Simulation summary

Task: estimate the WC result for Ta2V2CN (P3m1).
Answer: formation enthalpy -0.8 eV per atom

Task: estimate the N12 result for ordered CdS0.4Te0.6 (Imm2).
Answer: formation enthalpy -0.4 eV per atom

Q: What does HSE06 give for HfTi4VN6 (P4/mmm) (remark: doubtful: it includes the strain energy of another functional's geometry)?
A: The formation enthalpy is -1.7 eV per atom.

Task: estimate the HSE06 result for Sr2MgAl (R3m).
Answer: formation enthalpy -0.1 eV per atom